| crystal | symmetry | system | functional | remark | result |
|---|---|---|---|---|---|
| Au4Zn(0001) slab | R-3m | 11.4 Å thick | vdW-DF2 | - | density of states within about 0.2 eV of the Fermi energy 0.280 states/eV per atom |
| Ag4AlAu(100) slab | Cmmm | 7.8 Å thick | GGA-PBEsol | - | density of states within about 0.2 eV of the Fermi energy 0.364 states/eV per atom |
| Al2Cu2Pt(11-20) slab | P3m1 | 4.1 Å thick | GGA-PBEsol | doubtful | density of states within about 0.2 eV of the Fermi energy 0.581 states/eV per atom |
| Se3Sn2 | P-3m1 | nanosheet, 2-layer slab | MS0 | - | density of states within about 0.2 eV of the Fermi energy 0.347 states/eV per atom |
| Nb6Ru7 | R-3m | (10-11) surface, 13.1 Å film | r²SCAN | - | density of states within about 0.2 eV of the Fermi energy 0.939 states/eV per atom |
| FeGaRhRu(110) slab | F-43m | 8.4 Å thick | LDA | - | density of states within about 0.2 eV of the Fermi energy 0.997 states/eV per atom; near-EF spin polarization 16.37 %; maximum local spin moment 2.812 Bohr magnetons |
| Al6NiTi(010) slab | C2/m | 5.9 Å thick | r²SCAN | - | density of states within about 0.2 eV of the Fermi energy 0.569 states/eV per atom |
| MgZrRh | P4/nmm | (100) surface, 13.0 Å film | r²SCAN | - | density of states within about 0.2 eV of the Fermi energy 0.604 states/eV per atom |
| AsPd8Zn2(001) slab | Immm | 6.6 Å thick | r²SCAN | - | density of states within about 0.2 eV of the Fermi energy 0.545 states/eV per atom |
| PtRh8 | I4/mmm | - | LDA | - | density of states within about 0.2 eV of the Fermi energy 1.396 states/eV per atom |
| Hf4Rh3Zn(100) slab | I4/mmm | 4.6 Å thick | HSE06 | - | density of states within about 0.2 eV of the Fermi energy 0.722 states/eV per atom |
| L21 NbNi2Sn(110) slab | - | 6.5 Å thick | r²SCAN | - | density of states within about 0.2 eV of the Fermi energy 0.912 states/eV per atom |
| VAl12 | Im-3 | (001) surface, 11.3 Å film | GGA-PBEsol | - | density of states within about 0.2 eV of the Fermi energy 0.501 states/eV per atom |
| InMgNi2(10-10) slab | P6_3/mmc | 7.4 Å thick | r²SCAN+rVV10 | doubtful | density of states within about 0.2 eV of the Fermi energy 0.663 states/eV per atom |
| Ir | - | (0001) thin film, around 13 angstroms thick, outermost iridium swapped out for platinum | GGA-PBEsol | - | density of states within about 0.2 eV of the Fermi energy 1.227 states/eV per atom |
| CaGePt(001) slab | P2_1/c | 10.5 Å thick | GGA-PBEsol | - | density of states within about 0.2 eV of the Fermi energy 0.598 states/eV per atom |
| Ti2CrZn | P4/mmm | (110) surface, 10.8 Å film | vdW-DF2 | - | density of states within about 0.2 eV of the Fermi energy 1.309 states/eV per atom |
| CaPdCuGa2 | I-4m2 | (100) surface, 8.5 Å film | GGA-PBEsol | doubtful | density of states within about 0.2 eV of the Fermi energy 0.463 states/eV per atom |
| Ni2YZn(001) slab | Pmma | 19.6 Å thick | r²SCAN | - | density of states within about 0.2 eV of the Fermi energy 0.639 states/eV per atom |
| AgMg6Pt5 | - | (001) thin film, t_film ≈ 14 Å, surface ∥ parent {101}_tet, Zn replacing the outermost Mg | HSE06 | - | density of states within about 0.2 eV of the Fermi energy 0.240 states/eV per atom |
| Co2Fe3Pt(10-10) slab | P-3m1 | 10.5 Å thick | HSE06 | - | density of states within about 0.2 eV of the Fermi energy 0.277 states/eV per atom; near-EF spin polarization -27.38 % |
| C2GaGeMo4(11-20) slab | P-6m2 | 7.7 Å thick | GGA-PBEsol | - | density of states within about 0.2 eV of the Fermi energy 0.613 states/eV per atom |
| BaIn6Ir4(001) slab | I-42m | 9.9 Å thick | r²SCAN | - | density of states within about 0.2 eV of the Fermi energy 0.644 states/eV per atom |
| MgSc2Ir | - | (110) film, about 9 Å thick (on the ordered crystal's own axes), with Rh for the outermost Ir | GGA-PBEsol | - | density of states within about 0.2 eV of the Fermi energy 0.867 states/eV per atom |
| Ba3Rh(110) slab | Cmcm | 12.2 Å thick | SOGGA | - | density of states within about 0.2 eV of the Fermi energy 0.976 states/eV per atom |
| Al4Co3Mn | P4/mmm | - | HSE06 | - | density of states within about 0.2 eV of the Fermi energy 0.203 states/eV per atom; near-EF spin polarization -4.93 %; maximum local spin moment 3.291 Bohr magnetons |
| SZr | - | (100) thin film, around 9 angstroms thick, outermost sulfur swapped out for tellurium | AM05 | - | density of states within about 0.2 eV of the Fermi energy 0.756 states/eV per atom |
| FePtCu | Imm2 | (100) surface, 6.7 Å film | TASK | - | density of states within about 0.2 eV of the Fermi energy 0.437 states/eV per atom; near-EF spin polarization -46.73 %; maximum local spin moment 3.474 Bohr magnetons |
| Mg3Zr4(001) slab | I4/mmm | 16.9 Å thick | HSEsol | - | density of states within about 0.2 eV of the Fermi energy 0.911 states/eV per atom |
| Ba2GePd(11-20) slab | R3m | 6.7 Å thick | r²SCAN | - | density of states within about 0.2 eV of the Fermi energy 1.033 states/eV per atom |
| N5Ti2V2Zr(110) slab | I4/mmm | 4.2 Å thick | r²SCAN | - | density of states within about 0.2 eV of the Fermi energy 0.634 states/eV per atom |
| Zr2Ge | P-62m | - | LDA | - | density of states within about 0.2 eV of the Fermi energy 0.706 states/eV per atom |